DFT results

r2SCAN predicts that YPt₄Zn₈ (I4/mmm) has a states at the Fermi level of 0.37 per eV per atom.
r2SCAN + spin-orbit coupling predicts that AgHgI (Pm) has a valence spin splitting of 30 meV and a conduction spin splitting of 92 meV.
r2SCAN+rVV10 gives BaIn₄Se₇ (Pmn2₁) an electrons per atom (filled shells, Ba 5p) of 6.0, a band centre from the valence band top (filled shells, Ba 5p) of -13.09 eV, an electrons per atom (filled shells, In 5s) of 1.0, a band centre from the valence band top (filled shells, In 5s) of -5.82 eV, an electrons per atom (filled shells, In 5p) of 1.6 and an electrons per atom (filled shells, Se 4p) of 4.6.
r2SCAN predicts that Sr₂Pt₇ (R-3m) has a unscreened plasma energy of free electrons of 3.57 eV, a least unscreened plasma energy over polarisations of 2.85 eV, a plasmonic quality −ε1/ε2 at 633 nm of 0.45, a sunlight absorbed by an opaque piece of 36 %, a daylight through a 10 nm film of 22 % and a width of hyperbolic range of 0.00 eV.